First-principles data

We ran PET-OMAD-S (machine-learned potential) on LaGa6AlN8 (P-42m) and found that its energy of formation is -0.7 eV/atom.

When ordered Li3As0.5P0.5 (P-6m2, #187) is calculated with HSE06, the calculated band gap is 1.2 eV.

We ran rev-vdW-DF2 on BSe (Fm-3m, #225) and found that its density of states within about 0.2 eV of the Fermi level is 0.267 states/eV per atom, its mean Fermi velocity is 14.35 10⁵ m/s and its energy relative to the R-3m structure is 1045 meV/atom.

We ran SG4 on ScBiV2O8 (I-4m2, #119) and found that its mean electron mass is 1.32 m_e.

We ran PET-MAD-S 1.6 (machine-learned potential) on In5Ga2As3P4 (R3m, #160) and found that its lowest optical phonon at the zone centre (negative if imaginary) is 28.63 cm⁻¹, its mean lattice thermal conductivity at 300 K is 18.14 W/(m K), its lattice thermal conductivity across the c axis at 300 K is 19.57 W/(m K), its lattice thermal conductivity along the c axis at 300 K is 15.28 W/(m K) and its mean lattice thermal conductivity at 300 K with a single isotope of each element is 18.24 W/(m K).

When LiBiF6 (P312, #149) is calculated with PBEsol, the elastic constant C33 is 55.93 GPa, the elastic constant C44 is 14.30 GPa, the Poisson's ratio (Hill average) is 0.236, the longitudinal speed of sound in a polycrystal is 2.901 km/s, the transverse speed of sound in a polycrystal is 1.706 km/s and the elastic Debye temperature is 237.3 K.

When ZrCu2Hg (Fm-3m, #225) is calculated with RPA@r2SCAN, the energy of formation is -0.2 eV/atom.

We ran v2-sregTM on SnGe2C (R3m, #160) (-2% isotropic strain within the (0001) plane) and found that its calculated band gap is 0.0 eV.